A (11-20)-oriented surface of AsBiGaIn in R3m, No. 160 (film 6.6 angstroms in thickness) was studied in PBEsol, where its electron affinity (EA) equals 4.43 eV. A neutral Ta_Al center (next to 4 Al, 4 Ta and 4 Ti) in Al2TaTi in C2/m, No. 12 (36-atom simulation cell, with respect to the elemental phases) was studied in LDA, where its E_form equals 0.85 eV. AlGa3P4 in P-43m was studied in PBE, where its maximum zone-centre vibrational frequency of the computational cell equals 417.4 cm-1 and its mixing energy relative to GaP and AlP in the F-43m structure equals 2.360 meV atom⁻¹. Within MEAM (force field), a (110)-oriented surface of CoFe in Pm-3m, No. 221 (film 7.8 angstroms in thickness) is found to have a surface formation energy of 2.46 J m⁻².